Compound; Space group; System; Method; Calculated smallest direct gap [eV]
Cu2ZnSiO4; C2/m; (010) surface, 4.2 Å film; r2SCAN meta-GGA; 0.713